With r2SCAN meta-GGA, we obtain for GaAlAg$_{2}$S$_{4}$ [I$\bar{4}$] a formation energy of -0.8 eV per atom. Calculations on hafnium substituting for scandium in BiScMg$_{2}$O$_{6}$ [R3] (sublattice concentration 1/7) with DFT (PBEsol) yield a substitution energy of -0.5 eV. With PET-OMAD-S+D3(BJ) (machine-learned potential), we obtain for Al$_{2}$LiNaSe$_{4}$ [I$\bar{4}$] (remark: doubtful: it relaxed to a cell whose proportions differ from the given one's by over 8%) a transverse speed of sound in a polycrystal of 1.428 km/s and an elastic Debye temperature of 168.5 K. With HSE06 hybrid DFT, we obtain for Y2PdCuAl4 [Amm2] (remark: doubtful: it includes the strain energy of another functional's geometry) a formation energy of -0.7 eV per atom.